Simulation summary

According to SevenNet-0 (machine-learned potential), ZrGa3 (I4/mmm) has an energy of formation of -0.47 eV per atom.
At the PET-OMat-S (machine-learned potential) level, FeSi-type cobalt monogermanide shows an energy of formation of -0.21 eV per atom.
At the GGA-PBEsol level, P substituting for Se in a sheet of HfSe2 (3.12% P) shows a work function of 5.52 eV.
According to GGA-PBEsol, In4Al4As3PBi4 (Imm2) has a density of 5.858 g/cm³, a mean distance to the nearest neighbour of 2.583 Å, a lattice constant a of 8.623 Å, a lattice constant b of 8.782 Å, a lattice constant c of 12.42 Å and a mean distance from As to its 4 nearest neighbours of 2.596 Å.
At the r²SCAN level, B substituting for C in LiC6 (P6/mmm) (5.56% B) shows a lattice constant a of 4.342 Å, a lattice constant c of 3.693 Å, a mean distance from the doped site to its 3 nearest neighbours of 1.493 Å and a change in volume per atom of 2.477 %.
At the GGA-PBE level, Pt4Bi7Sb (R3) shows a calculated band gap of 0.00 eV.
According to RPBE, a sheet of GeBi2Te4 (under +1% of biaxial strain in its plane) has an electron affinity of 4.16 eV.
At the r²SCAN level, the (110) TiRuTe surface (F-43m) (8.6 Å thick film) shows an ionization potential of 4.10 eV.
At the GGA-PBEsol level, PdAuSn8 (C222) shows a lowest optical phonon at the zone centre (negative if imaginary) of 37.88 cm⁻¹.
According to r²SCAN, P substituting for S (next to 2 Sn and 1 Ti) in TiSn3S8 (R-3m) (1 in 16) has a net spin moment of the cell of 1 μB and a largest spin moment on one atom of 0.333 μB.
According to GGA-PBEsol, the point defect S(P) in AlP (aluminum phosphide) (Imm2) (-1% (110) epitaxial strain, dopant fraction 1/16) has a substitution energy of 0.08 eV.
According to GGA-PBEsol, the (11-20) surface of InGaZnO4 (IGZO) (R3m) (6.6 Å thick film) has an electron affinity of 4.74 eV.